{"compound": "tetragonal Cu₃MnTi₈", "space_group": "P4/mmm", "method": "r²SCAN", "field gradient Vzz (Mn) [×10²¹ V/m²]": -0.06, "field gradient's asymmetry (Mn)": 0.00, "quadrupole coupling size (Mn) [MHz]": 0.490, "highest NQR line (Mn) [MHz]": 0.147}
{"compound": "cubic V₂Tm₂O₇", "space_group": "Fd-3m", "method": "r2SCAN+U", "nearest neighbours (V–O) [Å]": 1.93, "nearest neighbours (Tm–O) [Å]": 2.14}
{"compound": "monoclinic Ti₂Nd₂O₇", "space_group": "P2₁", "method": "r²SCAN", "remark": "4f levels left out", "energy above hull [meV/atom]": 0.0, "density [g/cm³]": 6.04, "experiment": "Ti2Nd2O7 (P21/m): density = 5850 kg/m³"}
{"compound": "orthorhombic RhMo₂Ta₃", "space_group": "Cmmm", "method": "r²SCAN", "interband ε2 (3 eV)": 17, "interband ε2 (5 eV)": 16}